{"compound": "LiPN2", "space_group": "I-42d", "method": "r2SCAN with independent particles and HSE06's gap, where absorption reaches 1 per μm", "remark": "by direct transitions alone, 1.10 eV above the indirect gap", "absorption onset (α = 1 μm⁻¹) [eV]": 6.24}